Computed values

Y6CrGe2S14(001) surface in #1 by band alignment (HSE06, as a correction to r2SCAN+rVV10) -> lowest carrier injection barrier from GaAs calculated with the HSE06 hybrid functional -0.02 eV, hole barrier height Φh from GaAs (HSE06, most stable facet) -0.02 eV, ΔEc relative to GaAs (HSE06, most stable surface) 0.27 eV
Ba2MgTi3O9(001) surface in #123 by band alignment (HSE06, as a correction to r2SCAN+rVV10) (remark: a learned potential puts a cut that couldn't be used 0.29 J/m² lower; the crystal distorts in a learned potential) -> lowest carrier injection barrier from GaAs calculated with the HSE06 hybrid functional -0.42 eV, hole barrier height Φh from GaAs (HSE06, most stable facet) 2.22 eV, ΔEc relative to GaAs (HSE06, most stable surface) -0.42 eV
mercuric thiocyanate (Hg(SCN)2) in #12, (001) surface by band alignment (HSE06, as a correction to r2SCAN+rVV10) -> lowest carrier injection barrier from GaAs calculated with the HSE06 hybrid functional 0.42 eV, hole barrier height Φh from GaAs (HSE06, most stable facet) 1.48 eV, ΔEc relative to GaAs (HSE06, most stable surface) 0.42 eV
NaTbO2(100) surface in #141 by band alignment (HSE06, as a correction to r2SCAN+rVV10) (remark: 4f levels left out) -> lowest carrier injection barrier from GaAs calculated with the HSE06 hybrid functional 0.18 eV, hole barrier height Φh from GaAs (HSE06, most stable facet) 0.18 eV, ΔEc relative to GaAs (HSE06, most stable surface) 4.02 eV